## NaCrO₂ (sodium chromite) (R-3m)
DFT (PBE) results
average volume per atom: 12.6 Å3/atom

## ordered PbS₀.₇₅Se₀.₂₅ (P2/c)
DFT (PBEsol) results
remark: doubtful: it includes the strain energy of another functional's geometry
energy relative to the ordered I4/mmm structure: -3.299 meV per atom

## orthorhombic perovskite BTO, biaxially strained by -1% in the (010) plane
DFT (PBE) results
strain energy per atom: 2.436 meV per atom
mean biaxial stress (tension positive): -2.916 GPa

## TaVH (Cm)
DFT (PBEsol) results
cell length a: 4.598 angstrom
b: 3.217 angstrom
unit-cell edge length c: 4.495 angstrom
D_calc: 11.63 g/cm^3
average nearest-neighbour interatomic distance: 1.829 angstrom
β (conventional cell): 90.12 °

## MgSnTa2O8 (Amm2), -0.5% biaxial strain in the (010) plane
r2SCAN meta-GGA results
directional harmonic mean hole mass ⟨1/mh*⟩⁻¹: 1.513 mₑ

## WIn₂B₂ (Imm2), +1.12% shear, axes [100] and [010]
PET-OMat-S (machine-learned potential) results
strain energy per atom: 0.065 meV per atom
shear stress τ: 0.178 GPa

## GeSi₄C₄Sn (Imm2), +2% equibiaxial strain in (001), other strain components zero
GFN1-xTB (tight binding) results
electronic density of states near the Fermi level (within about 0.2 eV): 0.198 states/eV per atom
strain energy per atom: 11.82 meV per atom
mean biaxial stress (tension positive): 6.813 GPa

## Co₅Pd₃ (C2/m)
MEAM (force field) results
lowest optical phonon frequency at Γ (imaginary shown as negative): 112.0 cm^-1